First-principles data

Q: What does HSE06-D3(BJ) on r2SCAN+rVV10 geometries give for isolated HCl molecule on an unsupported h-BN monolayer containing a 13-atom pore (three rings around one B) with one H on each of the 9 rim atoms (remark: r2SCAN+rVV10 missed its lab check on the few such cases measured; partly strain, at r2SCAN+rVV10's lattice constant)?
A: The barrier to pass through the sheet from its physisorption well is 0.132 eV.